DFT results

1. adsorbed C6H6 on Ru(0001): rev-vdW-DF2 ΔZPE of adsorption -0.07 eV, net Bader charge of the adsorbate -0.34 e, ΔWF on adsorption, 1.02 nm² per adsorbate -1.01 eV, harmonic ν_max of the adsorbate 3066 1/cm
2. NH3 on Si-terminated tetragonal MoSi2(112): rev-vdW-DF2 ΔZPE of adsorption 0.11 eV, net Bader charge of the adsorbate 0.03 e, ΔWF on adsorption, 1.24 nm² per adsorbate -1.02 eV, harmonic ν_max of the adsorbate 3418 1/cm
3. SiBr3CH3 adsorbed on Mo(110): rev-vdW-DF2 ΔZPE of adsorption -0.01 eV, net Bader charge of the adsorbate -0.21 e, ΔWF on adsorption, 1.12 nm² per adsorbate -1.42 eV, harmonic ν_max of the adsorbate 3037 1/cm
4. cyclo[C(CH2CH3)CH2CH2CH2CH] adsorbed on Rh(111): rev-vdW-DF2 ΔZPE of adsorption -0.08 eV, net Bader charge of the adsorbate -0.03 e, ΔWF on adsorption, 1.01 nm² per adsorbate -1.19 eV, harmonic ν_max of the adsorbate 3016 1/cm
5. CH3N(CH3)CH2CH2NCH2 adsorbed on the Ni/Si termination of NiSi(111): rev-vdW-DF2 ΔZPE of adsorption 0.09 eV, net Bader charge of the adsorbate -1.34 e, ΔWF on adsorption, 1.16 nm² per adsorbate -1.47 eV, harmonic ν_max of the adsorbate 3039 1/cm